First-principles data

We ran r2SCAN+D3(BJ) on TiSeTe (space group P63mc) (remark: without LO-TO splitting) and found that its top zone-centre optical mode is 308 cm⁻¹.